Computed values

Within PBEsol, the band of the torsion of CH3 bonded to N (mixed with the torsion of CH3 bonded to C; Hf-N stretch of N bonded to two C and Hf; one mode per cell) at the reacting site after the step Si-H* + Hf(NEtMe)4 → Si-Hf(NEtMe)3* + HNEtMe on H/Si(111) at 1 ML coverage (one H atop each surface Si) (A_cell = 1.2 nm²) (remark: the product may have lower forms) is found to have a band position (harmonic approximation) of 287 1/cm. Within r2SCAN+rVV10, the band of the torsion of CH3 bonded to N (3 modes per cell) at the reacting site before the step O-Hf(C5H5)(NMe2)2* → O-HfH(C5H5)(NMe2)* + MeN=CH2 (earlier: HfCp(NMe2)3 binds at O-H and loses NMe2 as HNMe2) on (101) surface of α-cristobalite SiO2 with 4.9 Q³ silanols/nm² (A_cell = 1.6 nm²) (remark: such values missed their lab check in r2SCAN+rVV10; less sure, as it couples to atoms that were held) is found to have an intensity-weighted band center in the harmonic approximation of 321 1/cm and a harmonic vibrational frequency upon H-to-D isotopic substitution of 280 1/cm.